Simulation summary

Task: estimate the r2SCAN+rVV10 result for In4SbAs3 (P-43m).
Answer: formation energy from the elements -0.3 eV atom⁻¹

Task: estimate the r²SCAN result for Zn4HgTe5 (I-4).
Answer: formation energy from the elements -0.5 eV atom⁻¹

Task: estimate the r2SCAN+rVV10 result for the (10-14) surface plane of CdSrS2 (R-3m).
Answer: ionization potential 5.0 eV

Task: estimate the r²SCAN result for Th2Rh2Pt4Ga (C2/m).
Answer: formation energy from the elements -1.0 eV atom⁻¹

Q: What does r²SCAN give for MoSeS (P-6m2)?
A: The volume per atom is 20 Å³/atom.

Q: What does r²SCAN give for ZnYPO (R-3m)?
A: The modulus of rigidity (G) is 62 GPa and the E is 156 GPa.

Q: What does HSE give for NbSe2Br2 (C2/m)?
A: The calculated energy band gap is 1.8 eV.

Q: What does r²SCAN give for the (110) surface of AgBO2 (Cc)?
A: The surface energy γ is 0.4 J m⁻².

Q: What does r²SCAN give for AlFe2Sc6 (Immm)?
A: The volume per atom is 20 Å³/atom.

Task: estimate the HSE result for NaLi2Tl3Cu2In2S10 (C2).
Answer: calculated energy band gap 1.1 eV

Task: estimate the r2SCAN+rVV10 result for BiYLa6O12 (R-3).
Answer: modulus of rigidity (G) 43 GPa and E 115 GPa

Q: What does the study of doping limits (r2SCAN, against HSE06's band edges) give for cubic SnBaO3?
A: The p-type doping limit relative to the valence band maximum is 0.80 eV and the n-type Fermi-level pinning position below the conduction band edge is -1.70 eV.

Q: What does r²SCAN give for ZnMg3Na4H12 (P-1)?
A: The hydrogenic donor binding energy is 36.51 meV, the hydrogenic donor radius is 13.9 Å and the ε_static (point-charge screening) is 14.1.

Task: estimate the r2SCAN+rVV10 result for Tl2Se (P63/mmc).
Answer: bulk elastic modulus 22 GPa

Q: What does r2SCAN+rVV10 give for the (100) surface plane of TaLi3Se4 (P-43m) (remark: may be polar)?
A: The surface energy γ is 0.5 J m⁻².

Q: What does r²SCAN give for SnNi6W (Pmmn)?
A: The volume per atom is 12 Å³/atom.

Task: estimate the r2SCAN+rVV10 result for the (11-1) surface plane of NbKSe2 (Cm).
Answer: surface energy γ 0.5 J m⁻²

Q: What does r²SCAN give for the (110) surface plane of GdNaCs2HF5 (I4mm)?
A: The ionization potential is 4.4 eV.

Q: What does r²SCAN give for the (010) surface of Ta35WN18 (Cm)?
A: The surface energy γ is 3.0 J m⁻².

Task: estimate the r²SCAN result for Ti3CsO6 (Cm).
Answer: volume per atom 16 Å³/atom

Task: estimate the r²SCAN result for Cs3KLi2P2O8 (P1).
Answer: formation energy from the elements -2.4 eV atom⁻¹

Q: What does r2SCAN+rVV10 give for W6ThSe6S2 (R-3)?
A: The volume per atom is 20 Å³/atom.

Q: What does r²SCAN give for Al3Mg5CaK3P8 (P1)?
A: The net magnetization is 0.0 Bohr magnetons per atom.

Task: estimate the r2SCAN+rVV10 result for the (100) surface plane of SnSrAs2 (I4/mcm).
Answer: surface energy γ 0.7 J m⁻²